First-principles data

DFT (r2SCAN) run on Ir6TaSc5 (Immm) finished: formation energy = -1.02 eV atom⁻¹
r2SCAN+rVV10 run on Bi2Ba6NF (Fm-3m) finished: formation energy = -1.43 eV atom⁻¹
DFT (r2SCAN) run on MoTiS3 (P2_1/m) finished: formation energy = -1.23 eV atom⁻¹
DFT (r2SCAN) run on Sc3Sb (Pmmn) finished: formation energy = -0.57 eV atom⁻¹
DFT (r2SCAN) run on IrMgB4 (Pbam) finished: formation energy = -0.25 eV atom⁻¹
r2SCAN+U run on VYF7 (P2_1/c) finished: formation energy = -3.68 eV atom⁻¹
DFT (r2SCAN) run on LaAg2GaAl (P4/nmm) finished: formation energy = -0.39 eV atom⁻¹
DFT (r2SCAN) run on Ni12Mn3Si (P4/mmm) finished: formation energy = -0.26 eV atom⁻¹
DFT (r2SCAN) run on ZnZr4N2S (P-6m2) finished: formation energy = -1.45 eV atom⁻¹
DFT (r2SCAN) run on RhZrGe (P-62m) finished: formation energy = -0.99 eV atom⁻¹
DFT (r2SCAN) run on Ni2Sc7S2 (Imm2) finished: formation energy = -0.96 eV atom⁻¹
r2SCAN+rVV10 run on CH5Br3SZn (P1) finished: formation energy = -0.45 eV atom⁻¹
r2SCAN+rVV10 run on Ca6P2N (P2_1/c) finished: formation energy = -1.03 eV atom⁻¹
DFT (r2SCAN) run on PdNi3TiZrHfAs4 (Pm) finished: formation energy = -0.81 eV atom⁻¹
DFT (r2SCAN) run on PuMn2Ba2N6 (R-3m) finished: formation energy = -0.85 eV atom⁻¹
r2SCAN+rVV10 run on C17H13NO3 (P-1) finished: formation energy = -0.14 eV atom⁻¹
DFT (r2SCAN) run on CuPdSr2As2 (P-6m2) finished: formation energy = -1.02 eV atom⁻¹
r2SCAN+rVV10 run on ThPaPu2As4 (P2/m) finished: formation energy = -1.43 eV atom⁻¹
DFT (r2SCAN) run on Pd6In2Te (P-62m) finished: formation energy = -0.44 eV atom⁻¹
DFT (r2SCAN) run on In2PdRhBa (P4/nmm) finished: formation energy = -0.59 eV atom⁻¹
r2SCAN+rVV10 run on Cu(NH3)5F2·NH3 (P2_1) finished: formation energy = -0.59 eV atom⁻¹
DFT (r2SCAN) run on Sn2Au3Y2 (R-3m) finished: formation energy = -0.78 eV atom⁻¹
DFT (r2SCAN) run on half-Heusler NbCoSb (F-43m) finished: formation energy = -0.20 eV atom⁻¹
DFT (r2SCAN) run on In2Ba6O (P2_1/c) finished: formation energy = -0.91 eV atom⁻¹
r2SCAN+rVV10 run on Na2PHS4 (Pmn2_1) finished: formation energy = -0.73 eV atom⁻¹
DFT (r2SCAN) run on WMg2AgO6 (P1) finished: formation energy = -2.12 eV atom⁻¹
DFT (r2SCAN) run on Al8Ni4Sr (I4/mmm) finished: formation energy = -0.49 eV atom⁻¹
DFT (r2SCAN) run on Ag5MgSc6 (Immm) finished: formation energy = -0.22 eV atom⁻¹
DFT (r2SCAN) run on LiRhC2O6 (R-3) finished: formation energy = -1.49 eV atom⁻¹
DFT (r2SCAN) run on NpLa3O7 (P-1) finished: formation energy = -3.69 eV atom⁻¹
DFT (r2SCAN) run on CuZnS2O8 (C2/m) finished: formation energy = -1.39 eV atom⁻¹
DFT (r2SCAN) run on CmCrPo2O (C2/m) finished: formation energy = -1.47 eV atom⁻¹